Computed values

As measured, WS2 (C7, P63/mmc) has a formation enthalpy of -259.4 kJ/mol (298.15 K). With r2SCAN meta-GGA, we obtain for 3R-WS2 (R3m) (remark: doubtful: it includes the strain energy of another functional's geometry) a formation energy of -0.93 eV/atom.
Calculations on CoNi3Ge2Si2 (No. 6) with rSCAN (remark: doubtful: it includes the strain energy of another functional's geometry) yield a formation energy of -0.33 eV/atom.
With r2SCAN meta-GGA, we obtain for TaNb2N3 (No. 139) a formation energy of -1.11 eV/atom.
Calculations on Co2PdNi (Pmmm) with DFT-LDA (remark: doubtful: it includes the strain energy of another functional's geometry) yield a formation energy of 0.12 eV/atom.
With DFT (PBEsol), we obtain for In4AlSb5 (R3m) a formation energy of -0.07 eV/atom.
With DFT (PBE), we obtain for ordered Sn0.2Si0.8C (No. 160) a formation energy of 0.05 eV/atom.
With DFT (PBE), we obtain for a sheet of BAs a formation energy of 0.37 eV/atom.
With PW91, we obtain for Li2Co3NbO8 (No. 166) (remark: doubtful: it includes the strain energy of another functional's geometry) a formation energy of -1.73 eV/atom.